Relaxed structures from a DFT study of these cases:
- MoOF4 adsorbed on a full inhibitor layer of butanethiol (bound by BuSH → C4H9S* + ½ H2; 6.1 per nm²) on bare W(110)
- the reaction MoOF4 → MoOF3* + F* at a full inhibitor layer of butanethiol (bound by BuSH → C4H9S* + ½ H2; 6.1 per nm²) on bare W(110)
- the reaction MoOF4 → MoF4* + O* at a full inhibitor layer of butanethiol (bound by BuSH → C4H9S* + ½ H2; 6.1 per nm²) on bare W(110)
- the reaction [C4H9S]* + MoOF4 → F* + [C4H9S]MoOF3* at a full inhibitor layer of butanethiol (bound by BuSH → C4H9S* + ½ H2; 6.1 per nm²) on bare W(110)
- MoOF4 adsorbed on a full inhibitor layer of butanethiol (bound by BuSH → C4H9S* + ½ H2; 6.1 per nm²), less one molecule per cell, on bare W(110)
- the reaction MoOF4 → MoF4* + O* at a full inhibitor layer of butanethiol (bound by BuSH → C4H9S* + ½ H2; 6.1 per nm²), less one molecule per cell, on bare W(110)
- the reaction MoOF4 → MoOF4* (between the inhibitors) at a full inhibitor layer of butanethiol (bound by BuSH → C4H9S* + ½ H2; 6.1 per nm²), less one molecule per cell, on bare W(110)

They can include metastable forms and reference structures, such as a clean host or a free molecule. Learned potentials proposed many of the starting structures, and made any amorphous part.

A slab (C32F4H72MoOS8W84, net moment 0.8 μB), relaxed in r2SCAN+rVV10 with the first 42 atoms held:
202
Lattice="12.9382 0 0 -5.9863 11.47 0 0 0 27.5" pbc="T T F"
W 3.862 0.273 6
W 11.586 0.819 6
W 6.373 1.365 6
W 1.159 1.912 6
W 8.883 2.458 6
W 3.669 3.004 6
W -1.545 3.55 6
W 6.179 4.096 6
W 0.965 4.643 6
W 8.69 5.189 6
W 3.476 5.735 6
W -1.738 6.281 6
W 5.986 6.827 6
W 0.772 7.374 6
W 8.497 7.92 6
W 3.283 8.466 6
W -1.931 9.012 6
W 5.793 9.558 6
W 0.579 10.104 6
W -4.635 10.651 6
W 3.09 11.197 6
W 0 0 8.235
W 7.724 0.546 8.235
W 2.51 1.092 8.235
W 10.235 1.639 8.235
W 5.021 2.185 8.235
W -0.193 2.731 8.235
W 7.531 3.277 8.235
W 2.317 3.823 8.235
W 10.042 4.37 8.235
W 4.828 4.916 8.235
W -0.386 5.462 8.235
W 7.338 6.008 8.235
W 2.124 6.554 8.235
W -3.09 7.101 8.235
W 4.635 7.647 8.235
W -0.579 8.193 8.235
W 7.145 8.739 8.235
W 1.931 9.285 8.235
W -3.283 9.832 8.235
W 4.441 10.378 8.235
W -0.772 10.924 8.235
W 3.855 0.276 10.451
W 11.584 0.816 10.485
W 6.377 1.355 10.456
W 1.163 1.913 10.499
W 8.881 2.467 10.463
W 3.683 3.001 10.453
W -1.546 3.555 10.499
W 6.17 4.102 10.457
W 0.957 4.629 10.481
W 8.695 5.184 10.451
W 3.463 5.727 10.499
W -1.747 6.292 10.453
W 5.982 6.826 10.465
W 0.771 7.358 10.499
W 8.485 7.919 10.456
W 3.277 8.457 10.451
W -1.921 9.007 10.457
W 5.8 9.569 10.489
W 0.58 10.1 10.465
W -4.626 10.653 10.463
W 3.096 11.208 10.489
W 7.709 0.549 12.619
W 2.514 1.084 12.623
W 5.021 2.168 12.637
W -0.218 2.691 12.624
W 7.513 3.269 12.636
W 10.033 4.369 12.623
W 4.83 4.928 12.646
W 7.34 5.994 12.645
W 2.164 6.619 12.621
W -3.104 7.093 12.637
W -0.569 8.2 12.646
W 7.155 8.727 12.618
W -3.281 9.811 12.636
W 4.407 10.321 12.62
W -0.786 10.919 12.645
W 4.632 7.622 12.688
W 1.91 9.272 12.688
W 10.205 1.634 12.788
W 2.344 3.794 12.773
W -0.424 5.473 12.773
W 6.961 11.441 12.788
S 0.632 4.093 14.44
S 11.173 0.137 14.479
S 9.052 3.112 14.524
S 4.125 3.46 14.505
S -1.544 6.897 14.505
S 6.377 7.263 14.483
S 0.784 10.652 14.483
S -4.133 11.103 14.524
H 3.705 0.564 15.732
H 6.6 1.225 15.72
H 9.02 5.184 15.732
H 8.267 8.055 15.72
H 5.811 4.551 15.828
H -1.361 8.896 15.828
H 4.625 9.011 15.787
H 3.145 9.909 15.786
H 8.202 0.496 15.945
H 6.88 9.14 15.944
C 7.129 0.295 15.951
C 2.642 0.496 15.985
H 2.221 1.504 15.997
C 9.451 4.211 15.986
H 10.54 4.303 15.999
C 4.746 4.381 16.012
H 4.234 5.348 16
C -1.017 7.875 16.013
H 0.077 7.869 16
C 7.198 8.095 15.951
C 0.924 4.574 16.215
C 4.877 11.096 16.241
H 2.009 4.654 16.297
H 0.493 5.573 16.297
C 4.093 9.803 16.323
H 10.35 0.47 16.706
H 5.864 11.03 16.705
H 0.756 2.611 17.094
H -0.74 3.519 17.096
H 5.047 2.644 17.23
H 7.805 3.542 17.19
C 0.343 3.616 17.232
H 7.191 6.355 17.208
H -2.696 7.334 17.23
C 6.839 7.393 17.243
H -3.177 10.199 17.192
H -0.399 10.956 17.207
C 0.685 11.123 17.243
H 3.433 3.308 17.34
C 4.491 3.587 17.276
C 8.897 3.626 17.268
H -1.358 6.214 17.342
C -1.603 7.28 17.277
H 3.579 7.261 17.304
H 5.75 7.344 17.344
H 2.078 8.171 17.299
H 1.144 10.134 17.344
C -3.607 11.207 17.269
H 9.28 2.612 17.419
H -4.683 11.078 17.42
C 3.04 8.068 17.811
C 3.829 9.37 17.761
H 4.03 0.644 18.323
H 8.937 5.509 18.324
H 4.777 9.255 18.295
H 3.288 10.157 18.293
H 8.107 0.735 18.427
H 6.523 1.47 18.388
H 5.942 4.657 18.449
H 8.519 8.101 18.389
H -1.329 9.063 18.449
H 7.135 9.167 18.426
C 2.962 0.459 18.483
C 7.038 0.505 18.456
C 4.889 4.367 18.527
C 9.267 4.475 18.484
C -1.097 7.996 18.527
C 7.425 8.113 18.456
H 2.495 1.448 18.56
C 0.645 4.11 18.647
H 10.359 4.518 18.562
H 4.323 5.305 18.561
H -0.003 7.93 18.561
H 1.73 4.213 18.766
H 0.234 5.12 18.769
H 2.848 7.756 18.84
F 10.287 1.132 18.95
F 6.476 11.28 18.952
H 0.517 2.186 19.632
H -0.999 3.105 19.636
C 0.088 3.187 19.721
H 7.595 3.886 19.735
H -2.773 10.177 19.739
H 5.227 2.646 19.811
C 4.661 3.581 19.812
C 8.686 3.929 19.781
C -1.688 7.43 19.812
H -2.778 7.498 19.812
C 6.973 7.503 19.775
C -3.241 11.165 19.782
C 0.719 11.294 19.776
H 3.606 3.324 19.939
H -1.427 6.376 19.939
H 7.265 6.453 19.855
H 5.885 7.557 19.875
H 1.269 10.354 19.876
H -0.348 11.068 19.855
H 9.058 2.925 19.981
H -4.304 11.029 19.981
Mo 11.249 0.267 20.38
H 3.176 0.23 20.63
H 6.981 0.454 20.623
H 8.958 4.559 20.63
H 7.404 8.039 20.623
H 0.312 3.551 20.724
H 4.971 4.156 20.685
H -1.321 7.971 20.685
O 4.425 10.356 20.786
F -0.13 0.345 21.444
F 10.597 1.687 21.442

A slab (C32F4H72MoOS8W84), relaxed in r2SCAN+rVV10 with the first 42 atoms held:
202
Lattice="12.9382 0 0 -5.9863 11.47 0 0 0 27.5" pbc="T T F"
W 3.862 0.273 6
W 11.586 0.819 6
W 6.373 1.365 6
W 1.159 1.912 6
W 8.883 2.458 6
W 3.669 3.004 6
W -1.545 3.55 6
W 6.179 4.096 6
W 0.965 4.643 6
W 8.69 5.189 6
W 3.476 5.735 6
W -1.738 6.281 6
W 5.986 6.827 6
W 0.772 7.374 6
W 8.497 7.92 6
W 3.283 8.466 6
W -1.931 9.012 6
W 5.793 9.558 6
W 0.579 10.104 6
W -4.635 10.651 6
W 3.09 11.197 6
W 0 0 8.235
W 7.724 0.546 8.235
W 2.51 1.092 8.235
W 10.235 1.639 8.235
W 5.021 2.185 8.235
W -0.193 2.731 8.235
W 7.531 3.277 8.235
W 2.317 3.823 8.235
W 10.042 4.37 8.235
W 4.828 4.916 8.235
W -0.386 5.462 8.235
W 7.338 6.008 8.235
W 2.124 6.554 8.235
W -3.09 7.101 8.235
W 4.635 7.647 8.235
W -0.579 8.193 8.235
W 7.145 8.739 8.235
W 1.931 9.285 8.235
W -3.283 9.832 8.235
W 4.441 10.378 8.235
W -0.772 10.924 8.235
W 3.856 0.274 10.446
W 6.368 1.355 10.446
W 8.859 2.461 10.443
W 3.683 3.002 10.444
W 8.696 5.184 10.45
W 6 6.814 10.441
W -1.923 9.001 10.45
W -4.621 10.626 10.438
W 11.587 0.809 10.511
W 1.152 1.908 10.501
W -1.541 3.546 10.521
W 6.163 4.098 10.459
W 0.979 4.649 10.513
W 3.481 5.736 10.473
W -1.743 6.28 10.46
W 0.767 7.356 10.487
W 8.49 7.91 10.452
W 3.275 8.463 10.475
W 5.795 9.569 10.486
W 0.577 10.101 10.461
W 3.105 11.204 10.501
W 7.673 0.562 12.634
W 2.544 1.092 12.621
W 7.491 3.278 12.605
W 9.996 4.396 12.634
W 7.307 6.02 12.648
W -3.108 7.087 12.634
W 4.615 7.653 12.63
W -0.591 8.196 12.616
W 1.873 9.307 12.627
W -3.276 9.804 12.611
W -0.787 10.933 12.631
W 10.068 1.676 12.729
W 4.991 2.189 12.656
W -0.229 2.684 12.727
W 2.311 3.797 12.653
W 4.811 4.919 12.668
W 7.151 8.703 12.662
W -5.9 11.337 12.686
W -0.445 5.47 12.78
W 4.444 10.375 12.771
W 2.167 6.624 12.915
S 11.769 1.072 14.306
S 0.765 4.163 14.446
S 9.016 3.088 14.522
S -1.529 6.879 14.511
S 0.811 10.585 14.457
S -4.031 11.078 14.528
S 4.393 3.472 14.633
S 6.483 7.285 14.602
O 2.21 6.876 14.723
F 4.194 10.032 14.766
Mo 3.911 7.89 15.197
H 3.906 0.314 15.745
H 7.08 1.142 15.721
H 8.576 7.759 15.653
H 6.505 3.337 15.8
H 10.733 4.187 15.845
H -1.244 8.872 15.821
H 8.465 0.019 15.899
C 7.378 0.11 15.93
H 9.21 5.089 15.852
H 0.223 7.864 15.872
C 2.844 0.335 16.006
C 9.65 4.096 15.975
C 7.553 7.849 16.032
C -0.868 7.855 15.964
C 12.033 1.288 16.105
H 2.535 1.382 16.071
C 5.555 3.809 16.051
H 2.293 4.887 16.088
H 5.677 4.889 16.089
H 0.18 1.365 16.19
C 1.217 4.732 16.169
H 0.751 5.713 16.234
F 4.06 6.278 16.229
F 2.509 8.804 16.181
H 7.313 8.903 16.173
H 11.591 2.258 16.329
F 4.992 8.637 16.61
H 5.904 10.687 16.677
H 10.395 0.082 16.812
C 11.472 0.183 16.968
H 7.752 6.059 17.223
H -3.06 10.006 17.179
H -0.278 11.094 17.196
C 0.818 11.053 17.227
H 9.589 2.383 17.278
H 1.327 2.87 17.253
C 4.932 3.273 17.33
H 3.845 3.415 17.29
H 8.163 3.389 17.341
C 9.255 3.427 17.278
C 0.85 3.852 17.336
H -1.068 6.178 17.3
C 7.286 7.049 17.293
H -2.456 7.244 17.274
C -1.359 7.235 17.258
H 1.106 10.006 17.333
H -4.568 10.882 17.323
C -3.481 11.017 17.257
H 5.091 2.19 17.394
H -0.23 3.681 17.378
H 6.211 6.89 17.396
C 7.321 0.378 18.424
H 8.414 0.429 18.365
C 11.764 0.473 18.439
H 6.969 1.414 18.366
H -2.03 4.155 18.45
H 0.283 7.953 18.442
H -1.107 9.012 18.445
C 3.003 0.229 18.528
H 4.087 0.365 18.471
C 9.814 4.144 18.504
H 5.15 5.019 18.542
H 9.506 5.195 18.484
C 7.79 7.788 18.529
H -4.064 7.935 18.465
C -0.812 7.958 18.485
H 7.353 8.792 18.526
H -0.09 0.552 18.587
H 2.582 1.241 18.575
C 5.458 3.97 18.581
H 6.553 3.979 18.569
C 1.299 4.524 18.635
H 2.384 4.672 18.608
H 11.358 1.456 18.706
H 0.865 5.528 18.686
H 5.576 9.884 19.088
H 4.115 10.829 19.275
C 5.203 10.873 19.359
H 1.333 2.719 19.845
C 9.372 3.496 19.81
C 7.433 7.082 19.83
C -1.29 7.335 19.791
H -2.898 9.929 19.78
H 1.33 10.216 19.846
C -3.343 10.928 19.79
H -0.159 11.158 19.847
C 0.929 11.228 19.755
H 5.314 2.284 19.942
H 9.688 2.451 19.86
H 3.875 3.3 19.905
C 4.968 3.318 19.866
H 8.283 3.511 19.909
H -0.187 3.605 19.924
C 0.899 3.722 19.866
H 7.849 6.071 19.863
H -0.979 6.289 19.866
H 6.349 6.994 19.932
H -2.381 7.354 19.865
H -4.425 10.801 19.881
H 5.455 11.067 20.404
H 7.283 0.344 20.6
H 5.323 3.855 20.749
H 9.792 4.017 20.673
H 7.81 7.626 20.698
H -0.887 7.865 20.655
H -2.988 11.443 20.685
H 1.231 4.21 20.785

A slab (C32F4H72MoOS8W84, net moment 1 μB), relaxed in r2SCAN+rVV10 with the first 42 atoms held:
202
Lattice="12.9382 0 0 -5.9863 11.47 0 0 0 27.5" pbc="T T F"
W 3.862 0.273 6
W 11.586 0.819 6
W 6.373 1.365 6
W 1.159 1.912 6
W 8.883 2.458 6
W 3.669 3.004 6
W -1.545 3.55 6
W 6.179 4.096 6
W 0.965 4.643 6
W 8.69 5.189 6
W 3.476 5.735 6
W -1.738 6.281 6
W 5.986 6.827 6
W 0.772 7.374 6
W 8.497 7.92 6
W 3.283 8.466 6
W -1.931 9.012 6
W 5.793 9.558 6
W 0.579 10.104 6
W -4.635 10.651 6
W 3.09 11.197 6
W 0 0 8.235
W 7.724 0.546 8.235
W 2.51 1.092 8.235
W 10.235 1.639 8.235
W 5.021 2.185 8.235
W -0.193 2.731 8.235
W 7.531 3.277 8.235
W 2.317 3.823 8.235
W 10.042 4.37 8.235
W 4.828 4.916 8.235
W -0.386 5.462 8.235
W 7.338 6.008 8.235
W 2.124 6.554 8.235
W -3.09 7.101 8.235
W 4.635 7.647 8.235
W -0.579 8.193 8.235
W 7.145 8.739 8.235
W 1.931 9.285 8.235
W -3.283 9.832 8.235
W 4.441 10.378 8.235
W -0.772 10.924 8.235
W 3.856 0.274 10.446
W 6.368 1.355 10.446
W 8.859 2.462 10.443
W 3.682 3.001 10.445
W 8.696 5.184 10.449
W 5.998 6.816 10.444
W -4.62 10.626 10.437
W 11.587 0.808 10.511
W 1.153 1.909 10.501
W -1.541 3.546 10.52
W 6.164 4.098 10.458
W 0.981 4.651 10.516
W 3.483 5.735 10.466
W -1.743 6.28 10.46
W 0.768 7.354 10.487
W 8.49 7.91 10.452
W 3.279 8.461 10.48
W -1.921 9.001 10.451
W 5.795 9.569 10.486
W 0.579 10.102 10.46
W 3.106 11.205 10.5
W 7.67 0.565 12.634
W 2.544 1.092 12.621
W 7.49 3.278 12.605
W 9.998 4.398 12.633
W 7.306 6.019 12.646
W -3.107 7.087 12.634
W 4.621 7.644 12.636
W -0.588 8.199 12.612
W 1.875 9.313 12.618
W -3.276 9.804 12.61
W -0.787 10.933 12.633
W 10.064 1.677 12.726
W 4.989 2.189 12.656
W -0.232 2.678 12.725
W 2.31 3.8 12.661
W 4.806 4.919 12.664
W 7.147 8.704 12.662
W -5.9 11.335 12.683
W -0.44 5.464 12.779
W 4.441 10.377 12.783
W 2.183 6.639 12.933
S 11.759 1.061 14.304
S 9.018 3.094 14.52
S 0.753 4.148 14.45
S -1.519 6.885 14.505
S 0.811 10.582 14.463
S -4.031 11.081 14.528
S 4.385 3.473 14.63
S 6.487 7.279 14.604
O 2.159 6.903 14.722
F 4.14 10.029 14.772
Mo 3.913 7.893 15.286
H 8.588 7.764 15.637
H 3.905 0.32 15.744
H 7.073 1.158 15.709
H 6.499 3.36 15.794
H 10.735 4.189 15.846
H -1.24 8.874 15.82
H 8.46 0.041 15.899
C 7.373 0.128 15.926
H 9.214 5.094 15.85
H 0.227 7.863 15.877
C 2.843 0.34 16.005
C 5.546 3.826 16.046
C 9.652 4.1 15.974
C -0.865 7.856 15.965
C 7.569 7.856 16.022
C 12.029 1.291 16.101
H 2.532 1.386 16.069
H 2.28 4.884 16.088
H 5.661 4.907 16.081
H 0.176 1.37 16.183
C 1.204 4.725 16.171
H 0.736 5.704 16.232
H 7.329 8.91 16.16
H 11.587 2.262 16.32
F 4.013 6.272 16.304
F 2.512 8.762 16.296
F 5.028 8.664 16.656
H 5.901 10.693 16.676
H 10.392 0.088 16.814
C 11.47 0.188 16.967
H 7.781 6.071 17.219
H -3.056 10.013 17.18
H -0.286 11.123 17.193
C 0.81 11.075 17.224
H 9.588 2.387 17.278
H 1.322 2.868 17.264
C 4.928 3.29 17.326
H 3.841 3.433 17.29
H 8.163 3.395 17.338
C 9.255 3.432 17.276
C 0.843 3.85 17.343
H -1.072 6.18 17.3
C 7.306 7.058 17.286
H -2.457 7.249 17.272
C -1.361 7.237 17.257
H 1.091 10.026 17.331
H -4.567 10.885 17.322
C -3.48 11.022 17.256
H 5.087 2.207 17.389
H -0.236 3.675 17.39
H 6.232 6.889 17.387
C 7.317 0.396 18.422
H 8.41 0.442 18.362
C 11.765 0.476 18.438
H 6.97 1.434 18.367
H -2.031 4.16 18.449
H 0.284 7.955 18.438
H -1.106 9.016 18.442
C 3.001 0.237 18.527
H 4.085 0.376 18.471
C 9.813 4.148 18.503
H 5.154 5.035 18.537
H 9.505 5.199 18.484
C 7.799 7.805 18.521
H -4.056 7.96 18.462
C -0.811 7.961 18.483
H 7.354 8.806 18.511
H -0.088 0.552 18.584
H 2.577 1.247 18.574
C 5.459 3.985 18.576
H 6.554 3.991 18.562
C 1.295 4.529 18.637
H 2.379 4.68 18.605
H 11.363 1.461 18.708
H 0.86 5.533 18.685
H 5.565 9.886 19.076
H 4.113 10.841 19.279
C 5.202 10.877 19.357
C 9.371 3.5 19.809
C 7.439 7.101 19.822
C -1.289 7.339 19.79
H -2.896 9.938 19.781
H 1.324 10.23 19.839
C -3.343 10.935 19.79
H -0.163 11.177 19.845
C 0.925 11.244 19.752
H 5.31 2.3 19.937
H 9.687 2.455 19.858
H 1.336 2.73 19.856
H 3.875 3.322 19.902
C 4.968 3.335 19.862
H 8.283 3.515 19.908
H -0.184 3.614 19.937
C 0.901 3.733 19.874
H 7.858 6.092 19.86
H -0.979 6.293 19.865
H 6.354 7.01 19.92
H -2.38 7.361 19.865
H -4.425 10.806 19.88
H 5.462 11.063 20.401
H 7.283 0.357 20.597
H 5.325 3.871 20.744
H 9.791 4.02 20.672
H 7.81 7.65 20.69
H -0.884 7.87 20.653
H -2.99 11.452 20.684
H 1.237 4.225 20.788

A slab (C32H72S8W84), relaxed in r2SCAN+rVV10 with the first 42 atoms held:
196
Lattice="12.9382 0 0 -5.9863 11.47 0 0 0 27.5" pbc="T T F"
W 3.862 0.273 6
W 11.586 0.819 6
W 6.373 1.365 6
W 1.159 1.912 6
W 8.883 2.458 6
W 3.669 3.004 6
W -1.545 3.55 6
W 6.179 4.096 6
W 0.965 4.643 6
W 8.69 5.189 6
W 3.476 5.735 6
W -1.738 6.281 6
W 5.986 6.827 6
W 0.772 7.374 6
W 8.497 7.92 6
W 3.283 8.466 6
W -1.931 9.012 6
W 5.793 9.558 6
W 0.579 10.104 6
W -4.635 10.651 6
W 3.09 11.197 6
W 0 0 8.235
W 7.724 0.546 8.235
W 2.51 1.092 8.235
W 10.235 1.639 8.235
W 5.021 2.185 8.235
W -0.193 2.731 8.235
W 7.531 3.277 8.235
W 2.317 3.823 8.235
W 10.042 4.37 8.235
W 4.828 4.916 8.235
W -0.386 5.462 8.235
W 7.338 6.008 8.235
W 2.124 6.554 8.235
W -3.09 7.101 8.235
W 4.635 7.647 8.235
W -0.579 8.193 8.235
W 7.145 8.739 8.235
W 1.931 9.285 8.235
W -3.283 9.832 8.235
W 4.441 10.378 8.235
W -0.772 10.924 8.235
W 3.862 0.269 10.47
W 11.594 0.82 10.468
W 6.376 1.355 10.46
W 1.155 1.914 10.476
W 8.874 2.454 10.461
W 3.675 2.988 10.461
W -1.551 3.549 10.515
W 6.165 4.1 10.455
W 0.964 4.632 10.498
W 8.688 5.185 10.458
W 3.47 5.739 10.483
W -1.755 6.278 10.457
W 5.977 6.821 10.474
W 0.764 7.362 10.503
W 8.484 7.921 10.457
W 3.279 8.452 10.452
W -1.929 9.006 10.468
W 5.786 9.554 10.468
W 0.577 10.1 10.472
W -4.616 10.64 10.453
W 3.099 11.198 10.49
W 7.722 0.534 12.64
W 7.509 3.27 12.614
W 2.29 3.736 12.648
W 10.013 4.366 12.649
W 4.836 4.914 12.646
W -3.117 7.1 12.629
W -0.591 8.208 12.627
W 7.144 8.767 12.622
W 4.414 10.352 12.602
W 6.932 11.415 12.599
W 2.525 1.09 12.684
W 5.014 2.187 12.669
W -0.206 2.712 12.687
W 7.338 6.009 12.662
W 2.177 6.623 12.677
W 4.627 7.619 12.703
W 1.922 9.257 12.695
W -3.298 9.84 12.678
W -0.758 10.923 12.652
W 10.188 1.635 12.764
W -0.465 5.436 12.757
S 1.348 5.144 14.375
S 11.946 1.127 14.456
S 8.974 2.94 14.52
S -1.608 6.888 14.511
S 6.329 7.315 14.483
S 0.909 10.559 14.492
S 4.527 3.552 14.679
S -3.713 11.183 14.729
H 6.724 4.076 15.622
H 8.654 0.229 15.691
H 10.669 4.295 15.671
H 8.041 8.527 15.686
H -1.572 8.97 15.719
H -1.466 11.226 15.716
H 9.038 4.968 15.845
H 0.713 1.93 15.912
C 9.628 4.048 15.901
C -1.121 8.001 15.944
H -0.035 8.112 15.906
C 7.002 8.29 15.936
C 3.548 0.16 16.011
H 3.619 1.251 15.989
C 5.703 4.124 16.006
H 6.424 9.217 15.953
C 1.643 11.44 15.971
H 7.049 0.889 16.084
C -0.356 1.768 16.079
H -0.849 2.729 16.242
C 0.945 5.245 16.174
H 5.447 5.176 16.153
H -0.026 4.755 16.271
H 0.82 6.313 16.356
H 2.125 3.592 16.882
H 2.935 5.148 16.981
H 2.141 9.626 17
H 6.874 11.334 17.017
C 1.967 4.651 17.114
H 7.46 6.573 17.142
H 11.248 0.528 17.225
C 12.312 0.793 17.207
H 5.971 2.35 17.205
H 10.014 2.367 17.185
C 9.467 3.316 17.219
C -1.613 7.394 17.244
C 6.878 7.5 17.222
C 1.587 10.553 17.196
C 5.506 3.339 17.291
H -1.399 6.322 17.251
H -2.706 7.48 17.293
H 8.414 3.044 17.355
H 4.437 3.155 17.44
H 5.834 7.197 17.368
H -2.879 10.036 17.392
H 0.549 10.258 17.385
C -2.897 11.133 17.372
H -3.947 11.411 17.524
H 9.19 0.031 18.253
H -1.922 4.361 18.277
H 8.388 8.599 18.295
C 9.95 4.14 18.407
H 7.086 4.365 18.352
H 9.445 5.114 18.405
H 0.111 7.915 18.413
C 7.342 8.303 18.432
C 2.153 11.246 18.431
H -1.016 11.436 18.393
C 3.913 0.227 18.525
H 3.874 1.319 18.478
H 0.847 1.636 18.532
C 6.046 4.067 18.52
C -0.978 8.024 18.479
H -1.169 9.101 18.488
H 6.768 9.234 18.472
H 7.618 0.73 18.574
C -0.222 1.39 18.552
H 0.488 4.35 18.643
C 1.477 4.815 18.553
H 5.493 5.006 18.642
H -0.746 2.343 18.685
H 1.331 5.881 18.764
H 2.569 3.146 19.398
H 3.397 4.696 19.545
C 2.419 4.213 19.582
H 2.557 9.446 19.573
H 11.36 0.192 19.748
C 12.417 0.473 19.73
H 6.525 2.312 19.705
C 9.724 3.441 19.741
H 7.747 6.609 19.728
C 7.182 7.546 19.743
C 2.028 10.397 19.689
H 7.015 11.023 19.67
H 10.214 2.464 19.762
C 5.945 3.234 19.791
H -1.256 6.326 19.798
C -1.486 7.395 19.77
H 8.66 3.274 19.918
H 6.133 7.293 19.923
H -2.572 7.499 19.855
H 0.98 10.168 19.901
C -2.563 11.23 19.889
H 4.912 2.945 19.993
H -2.563 10.14 19.962
H 2.399 0.098 20.068
H 10.115 4.029 20.574
H 2.028 4.324 20.596
H -1.034 7.858 20.649
H 7.534 8.135 20.593
H 2.443 10.905 20.561
H 4.049 0.148 20.696
H -0.286 0.955 20.681
H 6.314 3.781 20.662
